PBE+D3(BJ) predicts that Sn3C5 in P-43m, no. 215 (remark: doubtful: it includes the strain energy of another functional's geometry) has a heat of formation of 1.12 eV/atom.
GGA-PBE gives TaNbN in P3m1, no. 156 a heat of formation of -0.83 eV/atom.